First-principles data

- amorphous InGaZnO4 of low density (5.24 g/cm³), O atom (neighbours Zn at 1.97 Å (which has 4 O), In at 2.14 Å (3 O), In at 2.19 Å (6 O), In at 2.25 Å (5 O); 2.92 Å from the defect) at an O vacancy holding one H (charge 0; as H on metal; the missing O was bonded to 2 In and 2 Zn; nearest metals Zn at 1.8 Å, Zn at 2.0 Å, Ga at 3.3 Å, In at 3.3 Å and In at 3.4 Å): r2SCAN (remark: not checked against measurements; a learned potential made the glass; it may ionize in a larger cell; this form is never the stable one in HSE06) Fermi contact coupling A_iso of ¹⁷O -107 MHz, principal value of A(¹⁷O) with the smallest magnitude -90.0 MHz, principal ¹⁷O HFCC (middle in magnitude) -90.0 MHz, largest-magnitude principal value of the ¹⁷O hyperfine tensor -141 MHz